[r²SCAN on r²SCAN+rVV10 geometries] a free-standing (011) film of 4 cation layers cut from monoclinic (P21/c) HfO2, bare (remark: not checked against measurements): surface energy per unit area (mean of both faces) = 1.7 J/m2, E_rel (reference: bulk monoclinic P21/c) = 978.3 meV per cation, absolute difference in E_vac between the top and bottom surfaces = 0.00 eV
[LDA on r²SCAN+rVV10 geometries] freestanding Hf0.5Zr0.5O2 membrane with (110) faces and 8 cation layers, derived from the polar oIII polymorph (Pca2_1), P_s along c, interleaved Hf and Zr atomic layers, double-sided NH3 adsorption, 3 per side per 37 Å² cell (remark: not checked against measurements): surface energy per unit area (mean of both faces, relative to the crystal and free NH3 at 0 K) = 0.0 J/m2, relative energy (references: bulk monoclinic P21/c and free NH3, 0 K) = 34.9 meV per cation, energy of the parent bulk crystal relative to the bulk monoclinic (P21/c) phase = 43.9 meV per cation, mean NH3 uptake energy per molecule, relative to the adsorbate-free film (negative if downhill) = -1.390 eV
[LDA on r²SCAN+rVV10 geometries] freestanding ZrO2 membrane with (001) faces and 8 cation layers, derived from the monoclinic P21/c polymorph, O → 2 F substitution, 2 per 27 Å² on each side (remark: not checked against measurements): surface energy per unit area (mean of both faces, relative to the crystal and free HF and H2O at 0 K) = -1.0 J/m2, formation energy relative to bulk monoclinic P21/c and gas-phase HF and H2O at 0 K = -218.0 meV per cation, reaction energy relative to the bare film per O replaced by 2 F, consuming HF and releasing H2O (negative if favorable) = -2.419 eV, absolute difference in E_vac between the top and bottom surfaces = 0.00 eV